Relaxed structures from a DFT study of the reaction WF5* → WF4* + F* (further dissociation; following WF6 → WF5* + F*; the grafted W is bonded to one O of the surface) on bare wurtzite ZnO(10-10)

They can include metastable forms and reference structures, such as a clean host or a free molecule. Learned potentials proposed many of the starting structures, and made any amorphous part.

A slab (F6O64WZn64), relaxed in r2SCAN+rVV10 with the first 64 atoms held:
135
Lattice="12.9027 0 0 0 10.3924 0 0 0 25" pbc="T T F"
O 1.611 1.972 6
O 4.837 1.972 6
O 8.062 1.972 6
O 11.288 1.972 6
O 1.611 7.168 6
O 4.837 7.168 6
O 8.062 7.168 6
O 11.288 7.168 6
Zn 1.607 0.163 6.344
Zn 4.833 0.163 6.344
Zn 8.059 0.163 6.344
Zn 11.284 0.163 6.344
Zn 1.607 5.359 6.344
Zn 4.833 5.359 6.344
Zn 8.059 5.359 6.344
Zn 11.284 5.359 6.344
Zn 3.224 2.578 6.815
Zn 6.45 2.578 6.815
Zn 9.675 2.578 6.815
Zn 12.901 2.578 6.815
Zn 3.224 7.774 6.815
Zn 6.45 7.774 6.815
Zn 9.675 7.774 6.815
Zn 12.901 7.774 6.815
O 3.22 4.541 6.964
O 6.446 4.541 6.964
O 9.671 4.541 6.964
O 12.897 4.541 6.964
O 3.22 9.737 6.964
O 6.446 9.737 6.964
O 9.671 9.737 6.964
O 12.897 9.737 6.964
O 0.003 1.941 8.765
O 3.228 1.941 8.765
O 6.454 1.941 8.765
O 9.68 1.941 8.765
O 0.003 7.137 8.765
O 3.228 7.137 8.765
O 6.454 7.137 8.765
O 9.68 7.137 8.765
Zn -0.001 5.179 8.878
Zn 3.225 5.179 8.878
Zn 6.45 5.179 8.878
Zn 9.676 5.179 8.878
Zn -0.001 10.376 8.878
Zn 3.225 10.376 8.878
Zn 6.45 10.376 8.878
Zn 9.676 10.376 8.878
Zn 1.616 2.556 9.675
Zn 4.841 2.556 9.675
Zn 8.067 2.556 9.675
Zn 11.293 2.556 9.675
Zn 1.616 7.752 9.675
Zn 4.841 7.752 9.675
Zn 8.067 7.752 9.675
Zn 11.293 7.752 9.675
O 1.612 4.53 9.758
O 4.838 4.53 9.758
O 8.064 4.53 9.758
O 11.289 4.53 9.758
O 1.612 9.726 9.758
O 4.838 9.726 9.758
O 8.064 9.726 9.758
O 11.289 9.726 9.758
O 1.633 1.907 11.565
O 4.852 1.909 11.575
O 8.086 1.918 11.553
O 11.28 1.93 11.552
Zn 1.647 5.184 11.633
Zn 4.812 5.175 11.638
Zn 7.998 5.246 11.593
Zn 11.355 5.252 11.591
O 4.794 7.146 11.571
O 1.643 7.154 11.577
O 8.093 7.201 11.578
O 11.259 7.206 11.577
Zn 8.032 10.342 11.591
Zn 11.32 10.354 11.586
Zn 1.63 10.316 11.674
Zn 4.811 10.319 11.669
Zn 9.675 2.729 12.307
Zn 0.012 2.526 12.44
O 9.679 4.657 12.418
Zn 0.013 7.838 12.441
Zn 6.428 7.812 12.439
Zn 6.475 2.514 12.485
Zn 3.242 2.58 12.469
O 0.006 4.483 12.47
O 6.448 4.469 12.466
O 9.681 9.714 12.491
O 3.225 4.545 12.594
Zn 9.676 7.731 12.641
O 3.221 9.675 12.574
O 6.481 9.785 12.6
O 12.858 9.81 12.623
Zn 3.223 7.704 12.671
Zn 9.686 0.356 14.024
O 9.713 2.247 14.249
O 6.413 7.041 14.186
O 12.894 7.104 14.2
O 3.241 1.803 14.342
Zn 0.168 5.176 14.332
Zn 9.655 5.16 14.292
O 6.59 1.929 14.438
O 12.833 1.949 14.399
Zn 6.312 5.096 14.351
Zn 6.472 10.335 14.528
Zn 3.236 5.214 14.599
O 3.215 7.187 14.628
O 9.664 7.17 14.555
Zn 3.21 10.183 14.553
Zn 12.848 10.36 14.564
Zn 1.658 2.635 14.972
Zn 4.851 2.593 14.983
Zn 11.355 2.981 15.001
Zn 8.099 2.868 15.236
O 11.317 4.836 15.242
O 1.618 4.45 15.289
O 4.827 4.413 15.293
O 8.039 4.768 15.265
O 1.528 9.726 15.32
O 4.894 9.714 15.307
Zn 1.418 7.828 15.371
Zn 5.025 7.82 15.354
O 8.321 9.967 15.413
Zn 7.938 7.029 15.451
Zn 11.392 7.026 15.508
O 10.959 10.24 15.549
F 6.593 7.506 16.699
F 12.804 7.467 16.722
F 9.018 1.634 16.752
W 9.56 10.127 16.762
F 9.95 8.3 17.024
F 10.696 0.375 18.093
F 8.292 9.837 18.09

A slab (F6O64WZn64), relaxed in r2SCAN+rVV10 with the first 64 atoms held:
135
Lattice="12.9027 0 0 0 10.3924 0 0 0 25" pbc="T T F"
O 1.611 1.972 6
O 4.837 1.972 6
O 8.062 1.972 6
O 11.288 1.972 6
O 1.611 7.168 6
O 4.837 7.168 6
O 8.062 7.168 6
O 11.288 7.168 6
Zn 1.607 0.163 6.344
Zn 4.833 0.163 6.344
Zn 8.059 0.163 6.344
Zn 11.284 0.163 6.344
Zn 1.607 5.359 6.344
Zn 4.833 5.359 6.344
Zn 8.059 5.359 6.344
Zn 11.284 5.359 6.344
Zn 3.224 2.578 6.815
Zn 6.45 2.578 6.815
Zn 9.675 2.578 6.815
Zn 12.901 2.578 6.815
Zn 3.224 7.774 6.815
Zn 6.45 7.774 6.815
Zn 9.675 7.774 6.815
Zn 12.901 7.774 6.815
O 3.22 4.541 6.964
O 6.446 4.541 6.964
O 9.671 4.541 6.964
O 12.897 4.541 6.964
O 3.22 9.737 6.964
O 6.446 9.737 6.964
O 9.671 9.737 6.964
O 12.897 9.737 6.964
O 0.003 1.941 8.765
O 3.228 1.941 8.765
O 6.454 1.941 8.765
O 9.68 1.941 8.765
O 0.003 7.137 8.765
O 3.228 7.137 8.765
O 6.454 7.137 8.765
O 9.68 7.137 8.765
Zn -0.001 5.179 8.878
Zn 3.225 5.179 8.878
Zn 6.45 5.179 8.878
Zn 9.676 5.179 8.878
Zn -0.001 10.376 8.878
Zn 3.225 10.376 8.878
Zn 6.45 10.376 8.878
Zn 9.676 10.376 8.878
Zn 1.616 2.556 9.675
Zn 4.841 2.556 9.675
Zn 8.067 2.556 9.675
Zn 11.293 2.556 9.675
Zn 1.616 7.752 9.675
Zn 4.841 7.752 9.675
Zn 8.067 7.752 9.675
Zn 11.293 7.752 9.675
O 1.612 4.53 9.758
O 4.838 4.53 9.758
O 8.064 4.53 9.758
O 11.289 4.53 9.758
O 1.612 9.726 9.758
O 4.838 9.726 9.758
O 8.064 9.726 9.758
O 11.289 9.726 9.758
O 1.612 1.914 11.57
O 4.842 1.915 11.57
O 8.096 1.93 11.563
O 11.26 1.93 11.563
Zn 1.646 5.185 11.635
Zn 4.806 5.184 11.635
Zn 8.004 5.247 11.594
Zn 11.351 5.247 11.594
O 1.653 7.156 11.575
O 4.801 7.156 11.575
O 8.096 7.202 11.579
O 11.261 7.202 11.579
Zn 8.019 10.355 11.577
Zn 11.336 10.355 11.577
Zn 1.641 10.325 11.665
Zn 4.812 10.325 11.665
Zn 9.678 2.744 12.363
O 9.678 4.668 12.44
Zn 0.018 7.818 12.445
Zn 6.436 7.818 12.444
O 9.678 9.687 12.443
Zn 6.468 2.535 12.468
Zn 12.889 2.534 12.468
Zn 3.227 2.583 12.464
O 0.007 4.487 12.462
O 6.446 4.488 12.463
O 3.226 4.549 12.594
O 3.226 9.685 12.578
O 6.484 9.795 12.605
O 12.872 9.795 12.605
Zn 3.227 7.713 12.67
Zn 9.678 7.707 12.653
Zn 9.679 0.393 13.902
O 0.018 7.069 14.199
O 6.437 7.07 14.2
O 3.227 1.813 14.339
O 9.678 2.235 14.319
Zn 0.138 5.124 14.342
Zn 6.317 5.125 14.344
Zn 9.677 5.122 14.332
O 6.546 1.964 14.407
O 12.81 1.964 14.407
Zn 0.009 10.388 14.515
Zn 6.444 10.389 14.514
Zn 3.227 5.231 14.597
O 3.227 7.204 14.627
O 9.679 7.162 14.577
Zn 3.226 10.195 14.557
Zn 1.636 2.639 14.971
Zn 4.818 2.64 14.971
Zn 8.03 2.892 15.273
Zn 11.326 2.893 15.272
O 1.624 4.454 15.296
O 4.83 4.455 15.296
O 8.031 4.793 15.275
O 11.325 4.795 15.273
O 1.549 9.728 15.326
O 4.904 9.728 15.326
Zn 1.417 7.834 15.354
Zn 5.036 7.834 15.355
O 8.358 10.092 15.416
O 10.998 10.092 15.416
Zn 7.957 7.046 15.478
Zn 11.402 7.038 15.479
W 9.678 0.052 16.606
F 12.748 7.547 16.714
F 6.609 7.551 16.714
F 8.481 1.649 16.851
F 10.874 1.65 16.85
F 9.677 8.616 17.055
F 9.679 0.137 18.453

A slab (F6O64WZn64), relaxed in r2SCAN+rVV10 with the first 64 atoms held:
135
Lattice="12.9027 0 0 0 10.3924 0 0 0 25" pbc="T T F"
O 1.611 1.972 6
O 4.837 1.972 6
O 8.062 1.972 6
O 11.288 1.972 6
O 1.611 7.168 6
O 4.837 7.168 6
O 8.062 7.168 6
O 11.288 7.168 6
Zn 1.607 0.163 6.344
Zn 4.833 0.163 6.344
Zn 8.059 0.163 6.344
Zn 11.284 0.163 6.344
Zn 1.607 5.359 6.344
Zn 4.833 5.359 6.344
Zn 8.059 5.359 6.344
Zn 11.284 5.359 6.344
Zn 3.224 2.578 6.815
Zn 6.45 2.578 6.815
Zn 9.676 2.578 6.815
Zn 12.901 2.578 6.815
Zn 3.224 7.774 6.815
Zn 6.45 7.774 6.815
Zn 9.676 7.774 6.815
Zn 12.901 7.774 6.815
O 3.22 4.541 6.964
O 6.446 4.541 6.964
O 9.672 4.541 6.964
O 12.897 4.541 6.964
O 3.22 9.737 6.964
O 6.446 9.737 6.964
O 9.672 9.737 6.964
O 12.897 9.737 6.964
O 0.003 1.941 8.765
O 3.228 1.941 8.765
O 6.454 1.941 8.765
O 9.68 1.941 8.765
O 0.003 7.137 8.765
O 3.228 7.137 8.765
O 6.454 7.137 8.765
O 9.68 7.137 8.765
Zn -0.001 5.179 8.878
Zn 3.225 5.179 8.878
Zn 6.45 5.179 8.878
Zn 9.676 5.179 8.878
Zn -0.001 10.376 8.878
Zn 3.225 10.376 8.878
Zn 6.45 10.376 8.878
Zn 9.676 10.376 8.878
Zn 1.616 2.556 9.675
Zn 4.841 2.556 9.675
Zn 8.067 2.556 9.675
Zn 11.293 2.556 9.675
Zn 1.616 7.752 9.675
Zn 4.841 7.752 9.675
Zn 8.067 7.752 9.675
Zn 11.293 7.752 9.675
O 1.612 4.53 9.758
O 4.838 4.53 9.758
O 8.064 4.53 9.758
O 11.289 4.53 9.758
O 1.612 9.726 9.758
O 4.838 9.726 9.758
O 8.064 9.726 9.758
O 11.289 9.726 9.758
O 1.637 7.123 11.534
O 1.629 1.936 11.564
O 4.862 1.929 11.57
O 8.073 1.945 11.567
O 11.252 1.942 11.568
Zn 1.62 5.157 11.64
Zn 4.82 5.187 11.635
Zn 8.06 5.19 11.623
Zn 11.306 5.18 11.629
O 11.246 7.147 11.553
O 4.83 7.165 11.61
O 8.086 7.164 11.599
Zn 4.832 10.341 11.64
Zn 1.655 10.357 11.617
Zn 8.055 10.37 11.603
Zn 11.268 10.369 11.608
Zn 12.894 2.556 12.423
Zn 0.001 7.791 12.379
Zn 3.246 2.585 12.455
Zn 6.472 2.601 12.477
Zn 9.655 2.627 12.481
O 0.001 4.499 12.503
O 6.448 4.561 12.52
O 9.677 4.581 12.534
Zn 6.467 7.771 12.506
O 3.231 9.717 12.548
O 6.476 9.742 12.548
O 9.658 9.726 12.535
O 12.899 9.76 12.462
O 3.229 4.544 12.562
Zn 3.178 7.75 12.552
Zn 9.694 7.75 12.575
O 0.016 7.105 14.16
Zn 9.638 0.062 14.315
O 12.863 1.894 14.349
Zn 0.155 10.343 14.328
Zn 6.366 0.034 14.394
O 3.241 1.89 14.352
O 6.5 1.98 14.385
O 9.683 1.981 14.393
Zn 0.061 5.18 14.423
O 6.467 7.146 14.428
Zn 6.427 5.128 14.452
Zn 3.191 5.18 14.527
Zn 9.69 5.164 14.454
O 3.104 7.15 14.482
O 9.734 7.207 14.526
Zn 3.212 10.299 14.508
Zn 1.611 2.675 14.973
Zn 4.835 2.737 14.987
Zn 11.311 2.811 14.994
Zn 4.779 7.866 15.017
F 11.298 9.605 14.963
O 4.861 9.7 15.241
Zn 8.077 2.741 15.326
O 1.597 4.483 15.298
O 4.826 4.557 15.293
O 8.069 4.632 15.291
O 11.32 4.63 15.273
Zn 1.414 7.852 15.336
O 1.603 9.737 15.319
Zn 8.062 7.459 15.4
Zn 11.437 7.546 15.354
O 8.073 9.873 15.356
F 12.789 7.618 16.686
F 8.167 1.547 16.931
F 10.01 10.131 17.158
O 8.108 8.143 17.266
W 8.156 9.901 17.261
F 6.348 10.218 17.476
F 8.364 10.261 19.068
